Crystal & Case & Theory & Remark & log10 k$_r$ (reverse reaction, k$_r$ in s⁻¹) at 250 °C \\
\hline
clean TiN(100) surface & reaction C2H5O* → C2H5* + O* at a full inhibitor layer of ethanol (bound by EtOH → C2H5O* + ½ H2; 6.7 per nm²), supercell area of 1.78 nm² & transition-state theory on optB88-vdW//r2SCAN+rVV10 & r2SCAN+rVV10 missed its lab check on layers' densities and losses; the products may lie far above their lowest places; with estimated vibrations & 2.8 \\